a-SiO2 functionalized with OH at 4.1 groups/nm², C atom (in C6H14NSi; bonded to 3 H and Si; one of 2 alike) of the adsorbed product of the step O-H* + SiMe3(NC4H8) → O-SiMe2(NC4H8)* + CH4, adsorption density 0.69 nm⁻² by PBEsol ΔSCF on r2SCAN+rVV10 geometries (remark: not checked against measurements; one small patch, and a learned potential made the glass; the surface is metastable, as it has a lower form; the product may have lower forms) → core-level C 1s binding-energy shift (relative to C bonded to 3 H and Si in gaseous SiMe3(NC4H8)) 0.25 eV
(2×2)-O_hcp/Ru(0001) at θ_O = 0.25, C atom (bonded to 3 H and N; C-N 1.46 Å; one of 4 alike) of intact adsorbed HfCp(NMe2)3, adsorption density 0.99 nm⁻² by r2SCAN ΔSCF on r2SCAN+rVV10 geometries (remark: not checked against measurements) → C 1s binding energy shift with respect to C bound to 3 H and one N in gaseous CpHf(NMe2)3 after addition of the adsorbate-free surface's work function -0.29 eV, initial-state part of the C 1s shift (relative to C bonded to 3 H and N in gaseous HfCp(NMe2)3, after adding the adsorbate-free surface's work function) 1.32 eV, final-state (screening) part of the C 1s shift (relative to C bonded to 3 H and N in gaseous HfCp(NMe2)3, after adding the adsorbate-free surface's work function) -1.61 eV